An O atom (bonded to 2 In, 1 Ga and 1 Zn; 3.62 Å from the defect) at interstitial H (charge -1; as a hydroxyl; nearest metals Zn at 2.4 Å, Ga at 2.5 Å, Ga at 2.7 Å, Zn at 2.9 Å and Zn at 2.9 Å) in amorphous form of InGaZnO$_4$ was studied in DFT (r2SCAN) (remark: such values missed their lab check; a learned potential made the glass; it may ionize in a larger cell; metals trap two of the electrons, and in HSE06 such forms are almost never as stable as charge +1), where its quadrupole coupling C_Q of ¹⁷O equals 3.45 MHz and its field-gradient asymmetry η equals 0.10.